Q: What does HSE06 on r2SCAN+rVV10 geometries give for Bi-doped 180° (010) domain wall (Bi on the Hf site) in the polar orthorhombic Pca2_1 phase of Hf₀.₅Zr₀.₅O₂ (Pbca-like wall with tetragonal mode reversed and polar layers in registry, layered cation order along c, q = -1, defect at (0, 0, 0) in the nonpolar parent cell, one defect per 53 Å² of wall, wall motion with O passing through the cation plane) (remark: not checked against measurements; uncorrected for its images' field, which can attract the wall)?
A: The domain-wall step barrier through the defect, easier direction is 0.928 eV, the energy barrier for the domain wall to step through the defect in the harder direction is 0.987 eV, the maximum cumulative energy rise as the domain wall passes the defect, easier direction is 0.928 eV and the overall DW propagation barrier across the defect site (harder direction) is 0.995 eV.

Task: estimate the r2SCAN+rVV10 result for N-doped 180° (100) domain wall (N on the O site) in the polar orthorhombic Pca2_1 phase of Hf₀.₅Zr₀.₅O₂ (tetragonal mode preserved across the wall, polar layers in registry, layered cation order along c, q = -1, defect at (0.25, 0.25, 0.25) in the nonpolar parent cell, 4-fold coordinated O site, one defect per 51 Å² of wall, wall motion with O remaining in its cation tetrahedron) (remark: not checked against measurements; the fixed cell favours places midway through a step; depends on the cell's width; uncorrected for its images' field, which can attract the wall).
Answer: domain-wall step barrier through the defect, easier direction 0.329 eV, energy barrier for the domain wall to step through the defect in the harder direction 0.330 eV, maximum cumulative energy rise as the domain wall passes the defect, easier direction 0.402 eV and overall DW propagation barrier across the defect site (harder direction) 0.417 eV

Task: estimate the HSE06 on r2SCAN+rVV10 geometries result for F in place of O at the 180° domain wall on (100) in tetragonal PbTiO3 (with a and b clamped to SrTiO3, charge +1, defect at (0.5, 0.5, 0) of the non-polar parent's cell, one defect per 65 Å² of wall, wall moving held flat) (remark: not checked against measurements; uncorrected for its images' field, which can attract the wall; may not be converged with the cell's length).
Answer: domain-wall step barrier through the defect, easier direction 0.210 eV, energy barrier for the domain wall to step through the defect in the harder direction 0.211 eV, maximum cumulative energy rise as the domain wall passes the defect, easier direction 0.582 eV and overall DW propagation barrier across the defect site (harder direction) 0.583 eV

Q: What does r2SCAN on r2SCAN+rVV10 geometries give for S_N at the 180° (101̄0) domain wall in wurtzite AlN (IDB* (zigzag) domain wall, total defect charge q = +1, one per 93 Å² of wall area, no bowing or kinks during wall motion) (remark: not checked against measurements; uncorrected for its images' field, which can attract the wall)?
A: The domain-wall step barrier through the defect, easier direction is 3.474 eV, the energy barrier for the domain wall to step through the defect in the harder direction is 3.643 eV, the maximum cumulative energy rise as the domain wall passes the defect, easier direction is 3.717 eV and the overall DW propagation barrier across the defect site (harder direction) is 3.795 eV.

Q: What does HSE06 on r2SCAN+rVV10 geometries give for tungsten on the niobium sublattice at the 180-degree (112̄0) domain wall in R3c-phase LiNbO₃ (Y-wall, charge state +1, defect site (0.5, 0.5, 0.5) in rhombohedral coordinates of the non-polar reference structure, 82 Å² wall area per defect) (remark: not checked against measurements; uncorrected for its images' field, which can attract the wall)?
A: The domain-wall step barrier through the defect, easier direction is 0.224 eV, the energy barrier for the domain wall to step through the defect in the harder direction is 0.225 eV, the maximum cumulative energy rise as the domain wall passes the defect, easier direction is 0.307 eV and the overall DW propagation barrier across the defect site (harder direction) is 0.308 eV.

Q: What does HSE06 on r2SCAN+rVV10 geometries give for Hf-doped 180° (010) domain wall (Hf on the Zr site) in the polar orthorhombic Pca2_1 phase of ZrO₂ (DW type: locally Pbca with tetragonal pattern inverted and no polar-layer offset, charge: 0, defect position in nonpolar parent cell: (0, 0, 0), DW area per defect: 54 Å², DW motion: O through the cation plane) (remark: not checked against measurements)?
A: The domain-wall step barrier through the defect, easier direction is 0.811 eV, the energy barrier for the domain wall to step through the defect in the harder direction is 0.814 eV, the maximum cumulative energy rise as the domain wall passes the defect, easier direction is 0.811 eV, the overall DW propagation barrier across the defect site (harder direction) is 0.814 eV and the domain-wall motion barrier without the defect, for the same wall area is 0.768 eV.

Task: estimate the r2SCAN on r2SCAN+rVV10 geometries result for Sc-doped 180° (100) domain wall (Sc on the Hf site) in the polar orthorhombic Pca2_1 phase of Hf₀.₅Zr₀.₅O₂ (with the tetragonal pattern reversed and the polar layers in register, cations ordered in planes that alternate along c, charge -1, defect at (0, 0, 0) of the non-polar parent's cell, one defect per 51 Å² of wall, wall moving with oxygen crossing the cation plane) (remark: not checked against measurements; uncorrected for its images' field, which can attract the wall).
Answer: domain-wall step barrier through the defect, easier direction 0.021 eV, energy barrier for the domain wall to step through the defect in the harder direction 0.163 eV, maximum cumulative energy rise as the domain wall passes the defect, easier direction 0.170 eV and overall DW propagation barrier across the defect site (harder direction) 0.208 eV

Q: What does LDA on r2SCAN+rVV10 geometries give for Al substituting for Hf paired with an O vacancy at the 180° domain wall on (110) in polar orthorhombic (Pca2₁) Hf₀.₅Zr₀.₅O₂ (with the tetragonal pattern reversed and the polar layers in register, cations ordered in planes that alternate along c, charge +1, defect at (0, 0, 0) and (0.25, -0.25, 0.25) of the non-polar parent's cell, 3-fold O site, one defect per 74 Å² of wall, wall moving with oxygen crossing the cation plane) (remark: not checked against measurements; depends on the cell's width; an upper bound; uncorrected for its images' field, which can attract the wall)?
A: The domain-wall step barrier through the defect, easier direction is 0.344 eV, the energy barrier for the domain wall to step through the defect in the harder direction is 0.788 eV, the maximum cumulative energy rise as the domain wall passes the defect, easier direction is 0.821 eV and the overall DW propagation barrier across the defect site (harder direction) is 0.821 eV.

Task: estimate the r2SCAN+rVV10 result for a vacancy of N at the 180° domain wall on (21-30) in wurtzite AlN (an IDB* with a kink every 2½ cells, whose step moves those kinks, at +4% biaxial strain across the polar axis, charge +1, one defect per 83 Å² of wall) (remark: not checked against measurements; uncorrected for its images' field, which can attract the wall).
Answer: domain-wall step barrier through the defect, easier direction 0.404 eV, energy barrier for the domain wall to step through the defect in the harder direction 0.406 eV, maximum cumulative energy rise as the domain wall passes the defect, easier direction 0.825 eV and overall DW propagation barrier across the defect site (harder direction) 0.845 eV

Task: estimate the r2SCAN on r2SCAN+rVV10 geometries result for an O vacancy at the 180° domain wall on (100) in polar orthorhombic (Pca2₁) HfO₂ (same tetragonal distortion in both domains, no polar-layer offset, q = 0, defect at nonpolar parent coordinates (0.25, 0.25, 0.25), 4-coordinate O site, 51 Å² of DW per defect, DW motion without O leaving its cation tetrahedron) (remark: not checked against measurements; the fixed cell favours places midway through a step; depends on the cell's width).
Answer: domain-wall step barrier through the defect, easier direction 0.287 eV, energy barrier for the domain wall to step through the defect in the harder direction 0.323 eV, maximum cumulative energy rise as the domain wall passes the defect, easier direction 0.372 eV and overall DW propagation barrier across the defect site (harder direction) 0.411 eV

Task: estimate the HSE06 on r2SCAN+rVV10 geometries result for a vacancy of N at the 180° domain wall on (21-30) in wurtzite GaN (an IDB* with a kink every 2½ cells, whose step moves those kinks, charge +1, one defect per 87 Å² of wall) (remark: not checked against measurements; uncorrected for its images' field, which can attract the wall).
Answer: domain-wall step barrier through the defect, easier direction 0.755 eV, energy barrier for the domain wall to step through the defect in the harder direction 0.755 eV, maximum cumulative energy rise as the domain wall passes the defect, easier direction 1.420 eV and overall DW propagation barrier across the defect site (harder direction) 1.422 eV

Task: estimate the HSE06 on r2SCAN+rVV10 geometries result for Sr in place of Hf paired with a vacancy of O at the 180° domain wall on (010) in polar orthorhombic (Pca21) Hf0.5Zr0.5O2 (with the tetragonal pattern reversed and the polar layers in register, which is locally Pbca, cations ordered in planes that alternate along c, charge 0, defect at (0, 0, 0) and (0.25, -0.25, 0.25) of the non-polar parent's cell, 3-fold O site, one defect per 53 Å² of wall, wall moving with oxygen crossing the cation plane) (remark: not checked against measurements).
Answer: domain-wall step barrier through the defect, easier direction 0.887 eV, energy barrier for the domain wall to step through the defect in the harder direction 1.055 eV, maximum cumulative energy rise as the domain wall passes the defect, easier direction 0.973 eV, overall DW propagation barrier across the defect site (harder direction) 1.055 eV and domain-wall motion barrier without the defect, for the same wall area 0.849 eV